Computed values

crystal	space group	case	method	remark	result
gaseous Al(CF3)	-	name: (trifluoromethyl)aluminium	binary-encounter-Bethe (BEB) theory on G0W0 levels//ωB97X-D3(BJ)	not checked against measurements	total ionization cross section at an incident electron energy of 70 eV 8.05 Å²; total ionization cross section at an incident electron energy of 100 eV 8.21 Å²; total ionization cross section at an incident electron energy of 200 eV 7.07 Å²; total ionization cross section at an incident electron energy of 500 eV 4.47 Å²; total ionization cross section at an incident electron energy of 1000 eV 2.80 Å²
monoclinic hafnium(IV) oxide	P2_1/c, No. 14	Hf-site Tc, charge -1, spin 1, about C1 symmetry, nucleus: Tc with 6 O at 2.00 to 2.23 Å, part of the defect and with the most spin	DD-PBE0 on HSE06 geometries	-	site spin magnetisation (Voronoi-cell integration) 1.690 electrons
HfZrO4 (hafnium zirconate)	Pc, #7	complex formed by a W-for-Hf substitution and an O monovacancy (W(Hf)–V(O)), polar orthorhombic phase, Hf and Zr in alternate (001) planes, charge +1, spin 1/2, on the O site with 2 Hf and 2 Zr at a mean 2.19 Å, about C1 symmetry, nucleus: Zr with 6 O at 2.03 to 2.34 Å, 3.35 Å from the atom with the most spin	HSE	hardly checked against measurements for such a metal; the isotropic part lacks core polarization	⁹¹Zr dipolar hyperfine term T (A∥ = a_iso + 2T) 1.30 MHz
gas-phase dissociative electron attachment e⁻ + SiMe3(OtBu) → SiMe2(OtBu)⁻ + CH3	-	-	CCSD(T)//ωB97X-D3(BJ)	not checked against measurements	thermodynamic threshold energy at 0 K 2.93 eV
the reaction Ru(EtCp)2* → Ru(cyclo[C(CH2CH3)CCHCHCH])(EtCp)* + H* on Ru(10-15) precovered with 11.8 H per nm²	-	1.69 nm² cell	rev-vdW-DF2	this method missed its lab check on clean surfaces' barriers; an adsorbate's ring lies on the surface, and has nearly left its metal; an adsorbed state may be short-lived	Ea from the adsorbed reactant 0.98 eV
(001)-oriented BaTiO3/BaZrO3 perovskite superlattice	-	3 and 1 cation planes in turn, stress-free, space group Pmc21	r2SCAN+rVV10	not checked against measurements	oxygen character of the valence-band-edge states 0.99; proportion of the conduction band edge derived from titanium states 0.84; proportion of the conduction band edge derived from oxygen states 0.08; proportion of the conduction band edge derived from zirconium states 0.07
regular Ge-Ge bond with an added F atom near the nitrided GeO2/Ge(001) interface	-	at a depth of 1.1 Å in the Ge from interface 2	HSE	one site in one model; shallow levels aren't counted; the passivant doesn't stay bonded at the defect	preferred charge state for a Fermi level at the Ge valence-band edge 1 e; stable charge state at the Ge CBM -1 e
4H-SiC	P63mc	O on C's site next to Sc on Si's site, on the hexagonal site of C and the quasi-cubic site of Si, net spin 0 μB at charge +1 and 1 μB at charge 0	r²SCAN	such energies were too low in their lab check	vertical photoionization energy for electron emission from charge state 0 1.58 eV; Eem^vert (h⁺ capture, initial q = 0) 1.02 eV
atomic fluorine (one atom) on free-standing pristine ML 1H-WSe2	-	-	RPBE-D3(0) on r2SCAN+rVV10 geometries	barely checked against measurements	atomic binding energy at the strongest binding site (free-atom reference, exothermic positive) 1.67 eV; E_ads(½ F2) at the deepest site -0.69 eV
Mo at the coincidence interface of Rh(111) with bcc Ta(110)	-	one solute atom per 0.75 nm², matched at 6:5 surface cells, rotated by 19.5°, Ta strained by -0.4% and -2.4%	GGA-PBEsol	the same calculation in r2SCAN missed its lab check; an idealized interface, with no sites tried inside the Ta; the conductor would break within itself first	solute-induced change in the work of separation per solute atom in the Rice-Wang model, solute on the Ta side after fracture (negative = embrittling) 2.38 eV
amorphous In-Ga-O with In:Ga = 1:5	-	H atom (neighbours Ga at 1.66 Å (which has 4 O), Ga at 1.99 Å (4 O); nearest O at 2.37 and 2.43 Å) at an O vacancy holding one H (charge 0; as H on metal; the missing O was bonded to 4 Ga; nearest metals Ga at 1.9 Å, Ga at 2.1 Å, Ga at 2.5 Å, Ga at 2.5 Å and Ga at 2.6 Å)	HSE06 on r2SCAN geometries	a learned potential made the glass; it may ionize in a larger cell; this form is never the stable one in HSE06	s-like net spin within the atom's PAW radius 0.023 electrons
CF2O on Ir(100)	-	-	optB88-vdW//rev-vdW-DF2	the same calculation in rev-vdW-DF2 missed its lab check on binding energies	G_ads (harmonic), 10 Pa, 200 °C 0.56 eV; G_ads (harmonic), 10 Pa, 300 °C 0.82 eV; G_ads (harmonic), 10 Pa, 400 °C 1.07 eV
amorphous InGaZnO4 (cooled at 3 K/ps)	-	Ga atom (bonded to 4 O and 1 H; to 4 O without the defect; 1.95 Å from the defect) at an O vacancy with one H 2.9 Å away (charge -1; as H on metal; the missing O was bonded to 3 In; the metals nearest to the vacant site are In at 1.9 Å, In at 1.9 Å, In at 2.0 Å, Zn at 2.9 Å and Ga at 3.5 Å)	LAK on r2SCAN geometries	such values missed their lab check; a learned potential made the glass; metals trap two of the electrons, and in HSE06 such forms are almost never as stable as charge +1; includes a lasting rearrangement of the glass	⁷¹Ga quadrupolar coupling constant C_Q 6.2 MHz
gaseous Y(NH2)(OEt)2	-	name: amidodiethoxoyttrium	ωB97X-D3(BJ)	-	zero-point vibrational energy (ZPVE) 4.459 eV
adlayer of COD on Rh(100)	-	1.82 nm² cell, cod: 1,5-cyclooctadiene	r2SCAN+rVV10//rev-vdW-DF2	not checked against measurements	coverage-averaged adsorption energy at 0.6/nm², per adsorbate, negative when stable -2.84 eV; coverage-averaged adsorption energy at 1.1/nm², per adsorbate, negative when stable -2.80 eV; coverage-averaged adsorption energy at 1.7/nm², per adsorbate, negative when stable -2.67 eV; coverage-averaged adsorption energy at 2.2/nm², per adsorbate, negative when stable -2.57 eV; coverage-averaged adsorption energy at 2.8/nm², per adsorbate, negative when stable -2.22 eV; coverage-averaged adsorption energy at 3.9/nm², per adsorbate, negative when stable -1.65 eV
transition state for F diffusion into Si/Ti-terminated TiSi(210)	-	axes b < c < a, the most weakly bound atom of an adsorbed layer of 5.1 F atoms/nm² (5 per cell), with the others left on the surface, between its most stable site on the surface and that up to 2.15 Å deep	rev-vdW-DF2	-	lower transverse-mode frequency of fluorine in the rigid-lattice approximation 339 cm^-1; F vibrational frequency (higher of two transverse modes, frozen lattice) 427 cm^-1
vitreous GeS2	-	reaction Ge-S + HCl → Ge-Cl + H-S of one molecule with one Ge-S bond, transition state for attack on a representative 2.21 Å Ge–S bond, attacked Ge coordinated by 4 S, leaving S by 2 Ge at 98° to that bond	r2SCAN+rVV10	a learned potential made the glass; leaves out any barrier to the bond's final parting	Bader charge on the attacked Ge atom 1.36 e; q_Bader(leaving S) -0.52 e; AIM charge on the chlorine atom from the reactant molecule -0.60 e; Bader charge on the transferred H atom 0.27 e
quartz-type germanium oxide	-	Mg-for-Ge substitution (Mg(Ge)), +1 charge state, S = 3/2, symmetry close to C2	r2SCAN on HSE06 geometries	a lower, rearranged state exists; the ground state is unsure	total spin population on the Ge atoms -0.05 electrons; total spin population on the Mg atoms -0.01 electrons; total spin population on the O atoms 3.07 electrons
second transition state in the aqueous cleavage of the Ge-N bond of Ge(OH)3-NHGeH3 (a cluster model of germanium oxynitride) by H2O2 (keeping its O-O bond)	-	3 further explicit waters, etchant at 1 mol/L, associative path; at this point: Ge-O forms and 3 H transfers	B3LYP-D4/C-PCM	-	Ge–N distance to the leaving group 2.061 Å; absolute value of the imaginary frequency 701 cm^-1; germanium–oxygen separation along the forming bond 2.004 Å; angle between the forming bond and the leaving-group bond 86 degrees
HfSiO4	I41/amd	N on O's site next to Ti on Hf's site, charge 0, spin 1/2, about Cs symmetry, nucleus: O with 1 Si at 1.62 Å and 2 Hf at 2.11 to 2.26 Å, 2.84 Å from the atom with the most spin, mean of 2 alike	DD-PBE0 on HSE06 geometries	the sign means little, as η is near 1	¹⁷O NQCC -2.78 MHz
t-phase (P42/nmc) ZrO2 with La and Sc dopants on 6.25% and 6.25% of the cation sites and compensating vacancies on 3.12% of the O sublattice	-	cell and ions relaxed to zero stress, single Zr28La2Sc2O62 SQS cell	GGA-PBEsol	the same calculation in r2SCAN+rVV10 missed its lab check; a more distorted form of the stress-free polar phase is lower; the tetragonal cell is distorted, and is tetragonal only on average	total energy difference with respect to the polar Pca2_1 polymorph -25.4 meV per formula unit
gaseous ZrCl3(acac)	-	name: (acetylacetonato)trichlorozirconium	binary-encounter-Bethe (BEB) theory on G0W0 levels//ωB97X-D3(BJ)	not checked against measurements	total ionization cross section at an incident electron energy of 10 eV 0.00361 Å²; total ionization cross section at an incident electron energy of 12 eV 0.718 Å²; total ionization cross section at an incident electron energy of 15 eV 4.17 Å²; total ionization cross section at an incident electron energy of 20 eV 10.8 Å²; total ionization cross section at an incident electron energy of 30 eV 20.2 Å²; total ionization cross section at an incident electron energy of 50 eV 27.9 Å²
N2H4 adsorbed on C6H6-precovered Mo(110) with 1.7 C6H6 per nm²	-	surface cell area 1.75 nm²	rev-vdW-DF2	-	smallest bond length between N of the adsorbate and Mo of the surface 2.29 Å; d(N–H) in the adsorbate 1.03 Å; r(N–N) within the adsorbate 1.46 Å
8-formula-unit perovskite CaTiO3 cell containing 2 In in place of Ti and 1 vacant O site	-	minimum-energy configuration among those examined, symmetry P1, at zero applied stress	r2SCAN+rVV10	not checked against measurements	greatest distance of any O atom from its ideal site 0.80 Å
amorphous Ga-Zn-O with Ga:Zn = 1:5	-	Ga atom (bonded to 4 O; 3.22 Å from the defect) at an O vacancy (charge 0; the missing O was bonded to 4 Zn; nearest metals Zn at 1.6 Å, Zn at 1.7 Å, Zn at 1.9 Å, Zn at 2.4 Å and Zn at 3.1 Å)	LAK on r2SCAN geometries	such values missed their lab check; a learned potential made the glass	⁷¹Ga quadrupolar coupling constant C_Q 11.2 MHz
Mg diffusion along the Σ5 (310)[001] symmetric tilt grain boundary in fcc Al	-	-	RPBE	the same calculation in r2SCAN missed its lab check	Em(Mg_Al–V_Al) along [001] 0.70 eV; Em(Mg_Al–V_Al) along [1-30] 0.85 eV; Em^[001] (Mg interstitial/interstitialcy) 0.86 eV; Em^[1-30] (Mg interstitial/interstitialcy) 0.96 eV
bixbyite In2O3	Ia-3	interstitial Si, charge +4, no free-carrier scattering, 1e20 defects/cm³	PBEsol (partly with r2SCAN force constants) + T-matrix and Boltzmann transport	the same calculation in r2SCAN missed its lab check on dopants that give free carriers; the defect's scattering is probably a little low	average inverse phonon lifetime due to defects at 0.5 THz 0.40 ns⁻¹; average inverse phonon lifetime due to defects at 1 THz 8.6 ns⁻¹; average inverse phonon lifetime due to defects at 1.5 THz 67 ns⁻¹; average inverse phonon lifetime due to defects at 2 THz 130 ns⁻¹; average inverse phonon lifetime due to defects at 3 THz 170 ns⁻¹; average inverse phonon lifetime due to defects at 4 THz 150 ns⁻¹
Cd-doped 4H-SiC (P6₃mc, 1.56% of C sites substituted, 7.6×10²⁰ cm⁻³)	-	charge-neutral periodic doping, hexagonal site bonded to 4 silicon atoms, cell fixed to the undoped r2SCAN lattice, dopant site symmetry 3m, no spin-orbit interaction	LAK on r2SCAN geometries	not checked against measurements; one dopant per cell can't show mixed charge states	host-band free-carrier density normalised to the dopant density 0.00
ferroelectric o-phase (Pca21) ZrO2 (001) layer between two grounded W (110) contacts	-	8-cation-layer film, bcc W coherently strained to the film, atomically sharp interfaces, monodomain, polarization referenced to cubic fluorite, top interface: −1/2 O and +1/2 N per outermost cation, polarization toward the top interface	r2SCAN+rVV10	the same calculation in HSE06 missed its lab check	Φn (P pointing away from the interface) 1.54 eV; electron SBH at the interface on the head side of the polarization vector 1.34 eV; hole Schottky barrier height with polarization pointing away from the interface 2.88 eV; p-type SBH (polarization into the interface) 3.08 eV
GaN (gallium mononitride)	-	complex formed by a Li-for-Ga substitution and a Sc-for-Ga substitution (Li(Ga)–Sc(Ga)), charge 0, spin 1, about Cs symmetry, nucleus: Ga with 4 N at 1.93 to 1.95 Å, 1.95 Å from the atom with the most spin, mean of 2 alike	HSE	-	⁶⁹Ga nuclear quadrupole coupling eQV_zz/h 13.8 MHz; asymmetry parameter η 0.23; site spin magnetisation (Voronoi-cell integration) -0.006 electrons; spin-up minus spin-down s occupation in the atom's PAW sphere -0.006 electrons; p-orbital spin population in the atom's PAW sphere -0.011 electrons; atomic d spin population ρd (PAW sphere) 0.009 electrons
vitreous SnO2	-	reaction Sn-O + NH3 → Sn-NH2 + H-O of one molecule with one Sn-O bond, at a typical 2.06 Å bond making Sn–O–Sn angles of 119° and 131°, target Sn bonded to 5 O, leaving O to 3 Sn	r2SCAN+rVV10	barely checked against measurements; a learned potential made the glass; other bonds change too; probably about 0.2 eV too low, to judge by coupled cluster on molecules; the search is unsure in glasses with a metal	transition-state energy relative to the gas-phase molecule and pristine glass 2.66 eV; transition-state energy above the molecule's lowest state beside the bond 0.74 eV
Mo3Si (trimolybdenum silicide)	Pm-3n, #223	vacancy-assisted Ag migration, Mo-substitutional, in a pair with V_Mo, rich limits at Δμi = 0 or zero vacancy formation energy, whichever is reached first, without other compounds	r²SCAN	this method missed its lab check; an upper bound; diffusion in real samples may be far faster	Ea for diffusion, equilibrium cv, Mo-rich 4.12 eV; Ea for diffusion, equilibrium cv, Si-rich 3.68 eV